[harmonic transition-state theory on r2SCAN+rVV10//rev-vdW-DF2] elementary step AlH2(acac)* → AlH2* + acac* over the Ir(111) slab, acac: acetylacetonate (remark: the same calculation in rev-vdW-DF2 missed its lab check on barriers; the barrier may be far too high, as the path may not begin at the reactant's lowest pose): log10 of the reactive sticking coefficient at 300 °C = 0.0
[harmonic transition-state theory on optB88-vdW//rev-vdW-DF2] the reaction BH3* → BH2* + H* on Mo(110) precovered with 2.7 N(CH3)2 per nm², 1.12 nm² cell (remark: the same calculation in rev-vdW-DF2 missed its lab check on clean surfaces' barriers; any barrier to entering the layer is left out): log10 of the probability of reaction per impinging gas molecule at 300 °C, provided the layer does not block it = 0.0
[harmonic transition-state theory on optB88-vdW//rev-vdW-DF2] reaction IrF6* → IrF5* + F* on Si-terminated IrSi(011) (axes b < a < c) precovered with 7.6 Si per nm², 1.57 nm² cell (remark: the same calculation in rev-vdW-DF2 missed its lab check on clean surfaces' barriers; the surface itself rearranges; may be too fast, as any rise to the separated fragments isn't counted; further bonds break past the saddle): log10 of the reactive sticking coefficient at 300 °C = 0.0
[harmonic transition-state theory on RPBE//rev-vdW-DF2] reaction Rh(Me-amd)(CO)2* → Rh(CO)2* + Me-amd* on Rh(111) precovered with 11.4 Al per nm², 1.57 nm² cell, Me-amd: N,N'-dimethylacetamidinate (remark: the layer has a lower arrangement that the search missed; the surface itself rearranges; the search may have missed a lower arrangement of the layer; no saddle, as the path falls straight to the products; may be too fast, as any rise to the separated fragments isn't counted): log10 of the reactive sticking coefficient at 300 °C = 0.0